Simulation summary

| Compound | System | Theory | Remark | Result |
|---|---|---|---|---|
| polar orthorhombic (Pca21) HfO2 with Er on 12.5% of the cation sites and compensating vacancies on 3.12% of the O sites | stress-free, one quasi-random Hf28Er4O62 cell, single domain, axis 1 the long one and 3 along the polarization as counted from fluorite | r²SCAN+rVV10 | not checked against measurements | C11 351 GPa; C22 390 GPa; C33 393 GPa; C23 134 GPa; C13 118 GPa; C12 151 GPa |
| gas-phase reaction Ti(C5Me5)(OMe)3 + HF → TiF(OMe)3 + C5Me5H | - | r²SCAN-D4//PBE0-D3(BJ) | not checked against measurements | enthalpy change of the reaction at 298 K -47.1 kJ/mol |